First-principles data

gaseous MnI(CO)2 (name: dicarbonyliodomanganese) was studied in binary-encounter-Bethe (BEB) theory on Hartree-Fock orbitals with an ωB97M-V threshold (remark: not checked against measurements; Hartree-Fock's electronic state may differ from DFT's), where its total ionisation cross section σ_ion for 8 eV electrons equals 0.0604 Å², its total ionisation cross section σ_ion for 10 eV electrons equals 0.439 Å², its total ionisation cross section σ_ion for 12 eV electrons equals 1.69 Å², its total ionisation cross section σ_ion for 15 eV electrons equals 3.50 Å², its total ionisation cross section σ_ion for 20 eV electrons equals 5.94 Å² and its total ionisation cross section σ_ion for 30 eV electrons equals 9.67 Å². Within optB88-vdW//r2SCAN+rVV10, the reaction C2H3O2* → CH3* + CO2 at a full inhibitor layer of acetic acid (bound by AcOH → C2H3O2* + ½ H2; 5.6 per nm²) on clean TiN(100) surface (1.78 nm² surface unit cell) (remark: r2SCAN+rVV10 missed its lab check on layers' densities and losses) is found to have a reaction energy ΔE, products in the adsorbed state of 2.15 eV, an energy of reaction to the separated products of 2.74 eV and a desorption energy E_des of the gas-phase product of 0.59 eV. Br in an interstitial position in zinc-blende SiGe (alloy with ordered site occupancies, in the most stable geometry found along its diffusion pathway) was studied in DFT-HSE06 (remark: a rival form or path lies close; not checked against measurements), where its minimum eigenvalue of the elastic dipole tensor P(q = -1), electron chemical potential at the VBM (positive for a defect that expands the host) equals 4.8 eV, its second-largest principal value of the elastic dipole tensor P_ij at q = -1 with the Fermi level at the valence band edge (positive sign for expansion) equals 7.6 eV and its P_max(q = -1, E_F = E_VBM), largest eigenvalue of the elastic dipole tensor (positive = expansion) equals 25.1 eV. Within LAK on r2SCAN geometries, 4H-SiC (P63mc) with a substitutional Bi concentration of 1.3×10²¹/cm³ (2.78% of Si lattice sites) (uncharged dopants in a regular array, each on a quasi-cubic site next to 4 carbon atoms, r2SCAN lattice as before doping, 3m symmetry at the dopant, SOC ignored) (remark: not checked against measurements; another form is close in energy, and other methods may prefer it; its carriers are neither clearly free nor bound) is found to have a doping-induced valence band edge shift (aligned at the host cores) of -0.008 eV, a valence-band-edge spectral weight after doping of 93 %, a bismuth character of the valence band edge of 2.3 %, a host-core-aligned shift of the conduction band minimum (CBM) with doping of -0.161 eV, an unfolded weight at the conduction band edge E_c of 89 % and a Bi character of the CBM of 15 %. Within r2SCAN-D4//ωB97X-D3(BJ), the gas-phase ion-pair formation e⁻ + BH3(py) → BH2(py)⁺ + H⁻ + e⁻ (py: pyridine) (remark: not checked against measurements) is found to have a thermochemical threshold at 0 K of 8.41 eV. Within ωB97X-D3(BJ), the reactant complex of the gas-phase protolysis Pt(acac)2 + N2H4 → Pt(NH2NH)(acac) + Hacac (singlet; Hacac: acetylacetone (enol), acac: acetylacetonate) is found to have a d(H–O) for the bond formed by the reaction of 2.25 Å and a Mayer bond order of the new H–O bond made by the reaction of 0.00. A Zn atom (bonded to 4 O; 3.62 Å from the defect) at interstitial H (charge -1; as H on metal; nearest metals In at 1.8 Å, In at 1.9 Å, Ga at 3.1 Å, Ga at 3.2 Å and Zn at 3.4 Å) in glassy InGaZnO4 was studied in HSE06 on r2SCAN geometries (remark: such values missed their lab check; a learned potential made the glass; usually not the lowest form at this charge; includes a lasting rearrangement of the glass), where its electric quadrupole interaction constant C_Q(⁶⁷Zn) equals 20.7 MHz. Within DFT-HSE06, a Ge dangling bond (backed by two O and one Ge) near the interface of GeO2 on Ge(001) (model 2) (1.2 Å into the amorphous GeO2 from interface 1) (remark: one site in one model) is found to have a spin-only total magnetic moment of the supercell, charge state +1 of 0.00 μ_B, a length of the shortest bond formed by the Ge atom, with O, charge state +1 of 1.722 Å and an IAO atomic charge of Ge for the defect in charge state +1 of 1.19 e. Within rev-vdW-DF2//r2SCAN+rVV10, the etch step *WOCl2 + *Cl → WOCl3(g) (the W is an adatom, and takes Cl from the terrace) on W(110) at a terrace loading of 3.5 Cl/nm² (surface unit cell of 1.13 nm²) (remark: not checked against measurements; a higher saddle may lie on the way; the product is barely a minimum) is found to have a reverse activation barrier relative to the adsorbed products of -0.01 eV. monolayer WSe2 on a polar monolayer of α-In2Se3-type In2S3 (2×2 on √3×√3 cells, rotated by 30°, the polar layer strained to fit, the polar layer's dipole towards WSe2, which lies on its fourfold side) was studied in HSE06 on r2SCAN+rVV10 geometries (remark: not checked against measurements), where its valence band maximum relative to the vacuum above (at K in the supercell's folded zone) equals -5.488 eV, its wavefunction weight on layer 1 from the bottom at the valence band edge E_v equals 0.00 %, its wavefunction weight on layer 2 from the bottom at the valence band edge E_v equals 100 %, its conduction band edge E_c at the supercell Γ point with respect to the vacuum above the slab equals -3.736 eV, its projected weight of the lowest-energy conduction band state on layer 1 from the bottom equals 95 % and its projected weight of the lowest-energy conduction band state on layer 2 from the bottom equals 5 %. Within r2SCAN with semicore states, a Zn atom (bonded to 4 O at 1.94 to 2.05 Å) in amorphous In-Ga-Zn oxide (In:Ga:Zn = 2:3:1) (defect-free, quenched sample 1) (remark: such values missed their lab check; a learned potential made the glass) is found to have an electric quadrupole interaction constant C_Q(⁶⁷Zn) of 31.8 MHz. N2 adsorbed on Rh(111) precovered with 7.0 Cl per nm² (1.01 nm² cell) was studied in rev-vdW-DF2 (remark: this method missed its lab check on clean surfaces; it binds differently on the clean surface), where its ΔE_ads relative to the clean surface (positive = weaker adsorption) equals 0.54 eV. a vacuum-separated ZrO2 (100) slab containing 8 cation planes and constructed from the cubic structure (space group Fm-3m) (unpassivated, symmetry enforced) was studied in r2SCAN+rVV10 (remark: not checked against measurements; keeps its phase only while its symmetry is held), where its average net cation charge from Bader analysis in cation layer 1 from the surface, mean of both surfaces equals 2.57 e, its average net cation charge from Bader analysis in cation layer 2 from the surface, mean of both surfaces equals 2.70 e, its average net cation charge from Bader analysis in cation layer 3 from the surface, mean of both surfaces equals 2.71 e and its average net cation charge from Bader analysis in cation layer 4 from the surface, mean of both surfaces equals 2.71 e. the I_Ni defect 4.0 Å beneath the Ni/Si-terminated (111) surface of NiSi (lattice parameters b < a < c) was studied in rev-vdW-DF2 (remark: this method missed its lab check on pure metals; metastable, as a structure with a displaced host atom lies over 1 eV lower), where its formation energy of substitutional I on the Ni site, with μ_I from gas-phase HI − ½ H2 and μ_Ni from ferromagnetic bulk Ni equals 5.82 eV. An O atom (bonded to 2 In and 2 Zn; to 3 In and 2 Zn without the defect; 3.20 Å from the defect) at an O vacancy holding one H (charge +1; as H on metal; the missing O was bonded to 4 In; nearest metals In at 2.1 Å, In at 2.2 Å, In at 2.8 Å, Zn at 3.2 Å and In at 3.2 Å) in amorphous indium zinc oxide with an atomic In:Zn ratio of 1:1 was studied in DFT-r2SCAN (remark: not checked against measurements; a learned potential made the glass; includes a lasting rearrangement of the glass; without the cell's charged background, about 0.2 eV higher per unit of positive charge; with the core hole its sign may differ), where its initial-state chemical shift of the O 1s binding energy from its mean in the defect-free film equals -0.49 eV and its initial-state O 1s core-level binding energy shift relative to the same atom in the defect-free structure equals -0.54 eV. Within transition-state theory on r2SCAN+rVV10, the reaction Si-CH3 + H2O → Si-OH + CH4 of one molecule with one Si-CH3 bond in a-SiC:H with 42 at.% H (modeled as Si40C44H60) (at a representative 1.89 Å Si–C bond, with the attacked Si coordinated by 4 C, and the leaving C by 3 H and 1 Si at 104°, 109° and 122° to that bond) (remark: not checked against measurements; the glass is a bond-switching model; may be several orders of magnitude too high; no tunnelling or back reaction) is found to have a log₁₀ k (k in s⁻¹, from the reactant complex, 25 °C) of -28.1 and a log₁₀ of the pseudo-first-order rate constant per bond in s⁻¹, in equilibrium with gas at 1 bar and 25 °C of -28.3.